Calculated properties

With r2SCAN, we obtain for monoclinic Al2InB3SbAs5 (Cm, No. 8) a hole conductivity effective mass (directional harmonic mean) of 0.202 m_e and a ΔE_mix vs. Cm Al2InB3Sb6 and Cm Al2InB3As6 of -37.25 meV/atom.
With PBEsol+U, we obtain for MgZn2O3 (Cmc21) a hole conductivity effective mass (directional harmonic mean) of 0.769 m_e.
With PBEsol, we obtain for Ge3N2O3 (Cmcm) (remark: doubtful) a hole conductivity effective mass (directional harmonic mean) of 0.806 m_e.
With r2SCAN+rVV10, we obtain for trigonal Sc2Ge2S5 (P-3m1, No. 164) a hole conductivity effective mass (directional harmonic mean) of 0.392 m_e.
Calculations on a freestanding sheet of rhombohedral NiTiCl6 (R3, No. 146) (layer number N = 1) with LDA (remark: doubtful) yield a hole conductivity effective mass (directional harmonic mean) of 2.448 m_e.
Calculations on orthorhombic In3P2As (Imm2, No. 44) with LDA (remark: doubtful: the gap is so narrow that the bands may be inverted) yield a hole conductivity effective mass (directional harmonic mean) of 0.054 m_e.
Calculations on trigonal In2TeSe (P3m1, No. 156) with r2SCAN+D3(BJ) yield a hole conductivity effective mass (directional harmonic mean) of 0.170 m_e.
Calculations on YAl2GaN4 (P2/m) with PBEsol yield a hole conductivity effective mass (directional harmonic mean) of 0.410 m_e.
Calculations on orthorhombic Sn2SiGeO8 (Immm, No. 71) with r2SCAN yield a hole conductivity effective mass (directional harmonic mean) of 1.373 m_e and a ΔE_mix vs. Cmmm SnGeO4 and Cmmm SnSiO4 of 3.340 meV/atom.
With PBE, we obtain for orthorhombic InGaS2 (Pmn2_1, No. 31) a hole conductivity effective mass (directional harmonic mean) of 0.487 m_e.
Calculations on monoclinic Li2N2S3O3 (C2, No. 5) with PBE (remark: doubtful) yield a hole conductivity effective mass (directional harmonic mean) of 1.602 m_e.
Calculations on monoclinic YSc2In3N6 (C2/m, No. 12) with PBEsol (remark: doubtful) yield a hole conductivity effective mass (directional harmonic mean) of 0.666 m_e.